Compound; Space group; System; Theory; Remark; Result
adsorbate-free Rh (111) facet; -; "surface Rh atom (bonded to H and 9 Rh, and to C of the adsorbate; 0.1 Å above the adsorbate-free surface's top heavy atom) beside reacted CH2 (split into CH (on Rh) and H (on Rh)), coverage 1.01 per nm²"; PBEsol ΔSCF on r²SCAN+rVV10 geometries; other products may be lower; "rhodium 3d5/2 electron binding energy below the Fermi level after calibration against a single experimental peak 307.09 eV; Rh 3d5/2 chemical shift referenced to the substrate's own Rh 3d5/2 line -0.13 eV"
adsorbate-free Mo (110) facet; -; "C atom (in C4H12NSi; bonded to 3 H and Si; C-Si 1.90 Å) of reacted SiMe3(NMe2) (split into C4H12NSi (on Mo) and CH3 (on Mo)), coverage 0.89 per nm²"; r²SCAN on r²SCAN+rVV10 geometries; other products may be lower; "ground-state partial charge on C from Bader analysis -0.64 e; net Bader charge of the core-ionized carbon atom, core-hole charge included -1.35 e; Bader electron gain ΔN of the adsorbate in response to core ionization (overestimates the transferred charge) 0.67"
gas-phase dissociative electron attachment e⁻ + PdMe2 → PdMe + CH3⁻; -; -; r²SCAN-D4//ωB97X-D3(BJ); not checked against measurements; minimum energy thermochemically required for the reaction at 0 K 2.34 eV
a-SiO2 (4.1 OH/nm²); -; "(2,4-dimethylpentadienyl)(ethylcyclopentadienyl)ruthenium adsorbed on a full inhibitor layer of acetic acid (bound by AcOH + OH* → C2H3O2* + H2O; 3.4 per nm²), less one molecule per cell,, 1.45 nm² cell, gas at 10 Pa"; transition-state theory on optB88-vdW//r²SCAN+rVV10; "not checked against measurements; one patch of a glass that a learned potential made; the slab has a lower form; with estimated vibrations"; log10 of the equilibrium fractional coverage by the intact molecule at 250 °C, ignoring reactions -5.6
bare Re(0001); -; etch step CH3Cl(g) → CH3 (on 3 Re) + Cl (on 3 Re) (CH3Cl breaking its C-Cl bond), 1.05 nm² cell; rev-vdW-DF2//r²SCAN+rVV10; "not checked against measurements; its electronic state is in doubt"; "reaction barrier with respect to the adsorbed reactant 0.46 eV; saddle-point energy relative to the separated reactants -0.13 eV; activation energy of the reverse reaction 2.53 eV; overall activation barrier (maximum energy increase from any state to a subsequent one) 0.46 eV"
CCCHO adsorbate on Cu(111); -; -; r²SCAN+rVV10//rev-vdW-DF2; the same calculation in rev-vdW-DF2 missed its lab check; E_form (ref. CH4(g), H2O(g), H2(g)) 6.21 eV
Si(100)(2×1) with 0.5 ML OH and 0.5 ML H paired on each dimer, with OH confined to one side of the row; -; Cl atom (bonded to Si of the surface) of reacted ClF3 (split into Cl (on Si) and 3 × F (on Si)), coverage 0.85 per nm²; HSE06 ΔSCF on r²SCAN+rVV10 geometries; other products may be lower; BE(Cl 2p3/2) relative to E_vac of the surface prior to adsorption (single-line experimental calibration) 204.19 eV
gas-phase reaction CoCp(CO) + SiH(OSiH3)3 → CoH(Si(OSiH3)3)Cp(CO); -; "second reactant: a molecular model of a hydride; surface modeled: silica"; collision-limit rate theory on ωB97M-V//ωB97X-D3(BJ); "not checked against measurements; no saddle was found, and the real rate may be far lower; needs a change of spin, so may be far slower; the bond is only partly broken in the product"; "log10 of an upper bound on the reaction probability per collision (300 °C, singlet path, high-pressure limit) -0.5; log10 of an upper bound on the reaction probability per collision (400 °C, singlet path, high-pressure limit) -1.3"
CuAu-I GaAlAs2; -; Ag atom occupying a Ga lattice site, an ordered alloy; DD-RSH-CAM; less sure for a partly filled d or f shell; "(-1/0) CTL above the VBM 0.52 eV; (-1/0) CTL below the CBM 1.52 eV; (-2/-1) CTL above the VBM 0.87 eV; (-2/-1) CTL below the CBM 1.17 eV"
R-stacked bilayer H-MoTe2 in the AbA BcB configuration; -; at +2% biaxial strain, sites lettered from the bottom, anions in capitals; optB86b-vdW; not checked against measurements; "VBM energy with the top-side vacuum level set to zero -4.913 eV; CB edge position vs. top vacuum level -4.200 eV"
first Ge-Si hydrolysis transition state (SiGe cluster model GeH(OH)2-SiH3, aqueous); -; "3 further explicit waters, in pure water, direct path with no adduct; at this point: Ge-O forms, Ge-Si breaks and H transfer"; B3LYP-D4/C-PCM; -; "interatomic distance r(Ge-Si) for the bond to the departing group 3.456 Å; magnitude of the unstable-mode frequency 73 cm⁻¹; forming Ge–O bond distance 1.815 Å; angle between the forming bond and the leaving-group bond 167 degrees"
Sr-doped ZnO (P63mc, 2.78% of Zn sites substituted, 1.2×10²¹ cm⁻³); -; periodic array of neutral dopants, at the undoped r2SCAN lattice, no spin-orbit coupling; TASK on r²SCAN geometries; not checked against measurements; "doping-induced valence band edge shift (aligned at the host cores) 0.020 eV; spectral weight PKm(k) of the valence band edge state 93 %; projection of the VBM state onto Sr 0.2 %; ΔE_CBM (doped minus undoped, host cores aligned) 0.094 eV; Bloch spectral weight of the CB edge 95 %; Sr character of the CBM 0.6 %"
gaseous MoSF⁺; -; triplet, cation of: fluorosulfidomolybdenum; r²SCAN-D4//ωB97X-D3(BJ); the singlet is spin-contaminated, so the true gap is probably about twice this; triplet-to-singlet electronic energy change 0.29 eV
α-phase Al2O3(0001) surface after hydroxylation, with an areal density of bridging OH of 15.3 nm⁻²; -; reaction O-H* + MgCp2 → O-Mg(C5H5)* + CpH (first ligand exchange), 1.37 nm² cell; transition-state theory on HSE06-D3(BJ)//r²SCAN+rVV10; "r2SCAN+rVV10 missed its lab check on barriers; a higher saddle may lie on the way"; "log k (base 10, s⁻¹) referenced to the adsorbed state, T = 100 °C -0.4; log k (base 10, s⁻¹) referenced to the adsorbed state, T = 200 °C 2.3; log k (base 10, s⁻¹) referenced to the adsorbed state, T = 300 °C 4.1; log k (base 10, s⁻¹) referenced to the adsorbed state, T = 400 °C 5.4"
β-trisilicon tetranitride; -; H interstitial neighboring a B atom occupying a Si lattice site, charge 0; r²SCAN; such values missed their lab check; "defect-induced change in the 1s binding energy of one nitrogen atom 3.8 Å from the center of the defect (initial-state model, relative to the perfect crystal) -0.08 eV; defect-induced change in the 1s binding energy of one nitrogen atom 4.2 Å from the center of the defect (initial-state model, relative to the perfect crystal) -0.18 eV"
Si(001)-(2×1):H; -; "reaction Si2H6(g) + H* → SiH3* + SiH4(g) (exchange with a surface group; the molecule's Si atom gives one of its own H atoms to the leaving group, and takes the surface's) at a surface Ge atom next to Si, 2.36 nm² cell"; RPBE//r²SCAN+rVV10; not checked against measurements; "adsorption energy before reaction (negative if bound) 0.39 eV; overall reaction energy, from separated reactants to separated products -0.22 eV; reaction energy to the adsorbed product state, referenced to the separated reactants, before desorption -0.04 eV; E_des of the gaseous product -0.18 eV"
one Li atom on free-standing monolayer 1H-TaS2 with one S vacancy in the upper face; -; -; r²SCAN+rVV10 on rev-vdW-DF2 geometries; "not checked against measurements; noisy, as this method makes the sheet falsely magnetic"; "Ea for penetration of the sheet from above, from the landing site 3.86 eV; activation energy for passing through the sheet from below, starting from the landing site 3.61 eV"
gas-phase dissociative ionization e⁻ + As(tBu)Cl2 → AsCl2⁺ + tBu + 2 e⁻; -; -; PBE0-D3(BJ)//ωB97X-D3(BJ); not checked against measurements; minimum energy thermochemically required for the reaction at 0 K 11.01 eV
LaPd; No. 63; -; r²SCAN+SOC + Boltzmann transport; the same calculation in r2SCAN missed its lab check; "a-axis phonon-limited resistivity at 295 K 24.0 μΩ-cm; electron-phonon resistivity at 295 K along [010] 31.4 μΩ-cm; ρc(295 K), phonon-limited 17.6 μΩ-cm; directionally averaged electron-phonon resistivity at 295 K 23.0 μΩ-cm"
amorphous InGaZnO4 quenched at 3 K/ps; -; "Zn atom (neighbours O at 1.87, 1.96 and 1.98 Å; nearest metal Ga at 2.78 Å; 1.92 Å from the defect) at an O vacancy (charge +1; the missing O was bonded to 2 In and 1 Zn; nearest metals Zn at 1.9 Å, In at 2.0 Å, In at 2.0 Å, Ga at 3.3 Å and Zn at 3.6 Å)"; HSE06 on r²SCAN geometries; "not checked against measurements; a learned potential made the glass; the isotropic part lacks core polarization; this form is never the stable one in HSE06"; "⁶⁷Zn isotropic hf coupling 70.2 MHz; principal ⁶⁷Zn HFCC (smallest in magnitude) 64.0 MHz; intermediate-magnitude ⁶⁷Zn A-tensor principal component 67.3 MHz; largest-magnitude principal value of the ⁶⁷Zn hyperfine tensor 79.4 MHz"
Ge–Ge bond scission in Ge(GeH3)(OH)2-GeH3 (Ge cluster model) by aqueous HF2⁻ in the presence of NH4⁺; -; 3 further explicit waters, etchant at 1 mol/L, its parts already together, direct path with no adduct; ωB97M-V/C-PCM//B3LYP-D4; "this method missed its lab check; ωB97M-V's barriers for Ge and SiGe are far above those from measured etch rates"; "ΔG‡ at 25 °C (maximum rise in G from the reactants or any prior minimum) 127.8 kJ mol⁻¹; log10(k_Eyring/s⁻¹) per bond at 25 °C with 1 mol/L pre-associated etchant -9.6"
amorphous oxide with a metal composition of In:Ga:Zn = 2:1:2; -; "O atom (bonded to 2 In and 2 Zn; 3.00 Å from the defect) at an O vacancy (charge 0; the missing O was bonded to 3 In and 1 Ga; nearest metals Ga at 1.6 Å, In at 1.9 Å, In at 2.4 Å, In at 2.4 Å and Ga at 3.5 Å)"; HSE06 on r²SCAN geometries; "such values missed their lab check; a learned potential made the glass"; ¹⁷O C_Q -1.89 MHz
O2* dissociation to 2 O* on C2H5/Ru(10-15) at a coverage of 5.9 C2H5/nm²; -; 1.35 nm² cell; r²SCAN+rVV10//rev-vdW-DF2; "not checked against measurements; it may split as it lands; the layer rearranges into a lower form than its reference; the layer has a lower arrangement that the search missed; the search may have missed a lower arrangement of the layer"; surface reaction energy ΔE, each adsorbate in its own cell -3.65 eV
a-In-Zn-O (cation ratio In:Zn = 1:1); -; "O atom (neighbours Zn at 1.94 Å (which has 4 O), Zn at 1.96 Å (4 O), Zn at 2.04 Å (4 O), Zn at 2.05 Å (4 O); H at 2.23 Å; 2.23 Å from the defect) at interstitial H (charge 0; as H on metal; nearest metals Zn at 1.7 Å, In at 2.1 Å, Zn at 2.4 Å, Zn at 2.9 Å and In at 3.0 Å)"; r²SCAN; "a learned potential made the glass; the structure isn't a minimum in HSE06; this form is never the stable one in HSE06"; "isotropic ¹⁷O hyperfine constant a_iso -48.6 MHz; smallest-magnitude principal value of the ¹⁷O hyperfine tensor -26.1 MHz; intermediate-magnitude principal component of the oxygen-17 hyperfine interaction -26.3 MHz; largest-magnitude principal component of the oxygen-17 hyperfine interaction -93.3 MHz"